DFT results

tetragonal CrTi$_3$C$_2$N$_2$ in No. 99; DFT-r2SCAN; lattice constant a 3.011 Å; lattice constant c 8.504 Å